Be2NiZn (space group Fm-3m, no. 225) by DFT-r2SCAN -> line resistivity at 8 nm linewidth and 300 K (square cross-section, r2SCAN) 13.3 μΩ·cm
BaIn2Te4 (space group Cccm, no. 66) by r²SCAN+rVV10 -> ρ_calc 5.51 g/cm3, ΔE vs. competing phases -57 meV atom⁻¹, cohesive energy 3.46 eV per atom